Cd–AlGaSb2(001) interface; r2SCAN; interfacial energy γ 0.44 J/m²
GdB6 on 6H-SiC(0001); r2SCAN; interfacial energy γ 2.19 J/m²
ScGa–BeTe(001) interface; r2SCAN; interfacial energy γ -0.45 J/m²
Ni2Ga3–AlGaAs2(001) interface; r2SCAN; interfacial energy γ 1.08 J/m²
Tl–Ge(110) interface; r2SCAN; interfacial energy γ 0.72 J/m²
Dy–Ga2AsP(110) interface; r2SCAN; interfacial energy γ -2.95 J/m²
Lu5Si3–Si(001) interface, with Bi segregated at the interface; r2SCAN; interfacial energy γ 0.98 J/m²
LaPt2 on Ge(110); r2SCAN; interfacial energy γ 0.43 J/m²
Ti2Pd–ZnO(000-1) interface; r2SCAN; interfacial energy γ -3.47 J/m²
MoNi4–ZnO(000-1) interface; r2SCAN; interfacial energy γ 2.15 J/m²
Ni2B on diamond(110); r2SCAN; interfacial energy γ 4.04 J/m²
VSi2 on GaAs(001); r2SCAN; interfacial energy γ 1.68 J/m²